DFT results

## InGaZnO$_4$ with an amorphous structure, Ga atom (neighbours O at 1.87, 1.89, 2.05 and 2.12 Å; H at 1.56 Å; nearest metal Zn at 2.89 Å; 1.56 Å from the defect) at an O vacancy holding one H (charge -1; as H on metal; the missing O was bonded to 1 In and 3 Ga; nearest metals Ga at 2.0 Å, Ga at 2.2 Å, Ga at 2.5 Å, In at 2.5 Å and In at 2.9 Å)
r2SCAN ΔSCF results
remark: not checked against measurements; a learned potential made the glass; metals trap two of the electrons, and in HSE06 such forms are almost never as stable as charge +1; without the cell's charged background, about 0.2 eV higher per unit of positive charge
core-level Ga 2p binding-energy shift (relative to its element's mean in the defect-free film): -0.33 eV

## beta-gallia (space group No. 12), Li$_{\mathrm{i}}$, charge +1, atom: Ga with 6 O at 1.88 to 2.13 Å and 1 Li at 2.30 Å, 2.3 Å from the defect
r2SCAN ΔSCF results
remark: such values missed their lab check, which had only other elements
core-level Ga 2p binding-energy shift (relative to the same site in the perfect crystal): 0.64 eV
core-level Ga 2p binding-energy shift (relative to the mean over Ga's sites in the perfect crystal): 0.59 eV
initial-state part of the Ga 2p shift (relative to the same site in the perfect crystal): 0.69 eV
final-state (screening) part of the Ga 2p shift (relative to the same site in the perfect crystal): -0.05 eV

## amorphous In-Ga-Zn oxide (In:Ga:Zn = 1:3:2), Ga atom (with a share of the trapped electrons; neighbours O at 1.86, 1.87 and 1.89 Å; nearest metal Ga at 2.40 Å; 2.95 Å from the defect) at interstitial H (charge -1; as a hydroxyl; nearest metals Zn at 2.6 Å, In at 2.6 Å, In at 2.7 Å, Ga at 3.0 Å and Ga at 3.1 Å)
LAK ΔSCF on r2SCAN geometries results
remark: not checked against measurements; a learned potential made the glass; metals trap two of the electrons, and in HSE06 such forms are almost never as stable as charge +1; without the cell's charged background, about 0.2 eV higher per unit of positive charge
core-level Ga 2p binding-energy shift (relative to its element's mean in the defect-free film): -0.64 eV